Computed values

Cu₄Pt₅(100) surface (I4/mmm, No. 139), 16.1 Å thick layer
functional: PBEsol
mean density of states in a window of roughly ±0.2 eV centred on EF: 0.952 states/eV per atom

Zn₂Pd₈Sb(110) surface (C2/m, No. 12), 3.9 Å thick layer
functional: HSE06
remark: doubtful
mean density of states in a window of roughly ±0.2 eV centred on EF: 0.321 states/eV per atom

MoGeSi(100) surface (P4/nmm, No. 129), 5.1 Å thick layer
functional: PBEsol
mean density of states in a window of roughly ±0.2 eV centred on EF: 0.751 states/eV per atom

ZrW2MoN2 (P4mm), (110) surface, 6.4 Å film
functional: r²SCAN+rVV10
mean density of states in a window of roughly ±0.2 eV centred on EF: 0.654 states/eV per atom

PtSrGe(001) surface (P2₁3, No. 198), 13.2 Å thick layer
functional: PBEsol
mean density of states in a window of roughly ±0.2 eV centred on EF: 0.490 states/eV per atom

AlCuLaSi₂ (I4̄m2, No. 119)
functional: WC
mean density of states in a window of roughly ±0.2 eV centred on EF: 0.423 states/eV per atom

Ru (R-3m), (0001) surface, 4.3 Å film
functional: WC
mean density of states in a window of roughly ±0.2 eV centred on EF: 1.356 states/eV per atom

In₂Ti₄C(001) surface (I4₁/amd, No. 141), 12.7 Å thick layer
functional: HSE12s
mean density of states in a window of roughly ±0.2 eV centred on EF: 0.717 states/eV per atom

Ni₈Sb(001) surface (I4/mmm, No. 139), 7.2 Å thick layer
functional: HSE06
remark: doubtful: the cells may be in different spin or electronic states, so their differences needn't come from the stated change
mean density of states in a window of roughly ±0.2 eV centred on EF: 0.180 states/eV per atom
spin polarization near the Fermi level: -0.90 %
largest single-site spin moment (m_max): 0.987 Bohr magnetons

In₄AgZr₅(110) surface (P4/mmm, No. 123), 8.8 Å thick layer
functional: r²SCAN
mean density of states in a window of roughly ±0.2 eV centred on EF: 1.040 states/eV per atom

NpAs₂(100) surface (P4/nmm, No. 129), 5.9 Å thick layer
functional: PBEsol
mean density of states in a window of roughly ±0.2 eV centred on EF: 2.586 states/eV per atom
spin polarization near the Fermi level: 72.71 %
largest single-site spin moment (m_max): 3.186 Bohr magnetons

Zr₈Sc, (001)-oriented film, film thickness ~9 Å
functional: optPBE-vdW
mean density of states in a window of roughly ±0.2 eV centred on EF: 1.923 states/eV per atom

ZnPd₂Fe, (110)-oriented film, film thickness ~8 Å
functional: HSE06
mean density of states in a window of roughly ±0.2 eV centred on EF: 0.260 states/eV per atom
spin polarization near the Fermi level: -47.57 %
largest single-site spin moment (m_max): 3.509 Bohr magnetons

TaYN₂ (R3̄m, No. 166)
functional: HSE06
mean density of states in a window of roughly ±0.2 eV centred on EF: 0.277 states/eV per atom
average band velocity magnitude at EF: 7.167 10⁵ m/s

AgZrSc₄ (P4/mmm, No. 123)
functional: PBEsol
mean density of states in a window of roughly ±0.2 eV centred on EF: 1.495 states/eV per atom
GH: 33.47 GPa
aggregate Young's modulus Y (VRH): 86.42 GPa
single-crystal elastic constant C11: 115.4 GPa
single-crystal elastic constant C12: 29.19 GPa
single-crystal elastic constant C13: 58.16 GPa

Ni₂CoV₃Si₃(112̄0) surface (P3m1, No. 156), 5.6 Å thick layer
functional: PBEsol
mean density of states in a window of roughly ±0.2 eV centred on EF: 0.972 states/eV per atom